Calculated properties

At the HSE06 level, GaMn<sub>2</sub>W (Fm-3m, no. 225) (remark: doubtful: the run may have ended in a false, metastable or unconverged electronic or spin state) shows a magnetization M of 0.25 μB per atom.

According to LDA, the BiO<sub>6</sub>Pb<sub>2</sub>Ru (001) surface (P2<sub>1</sub>/c, no. 14) (8.3 Å film) (remark: not the ground state) has a magnetization M of 0.24 μB per atom.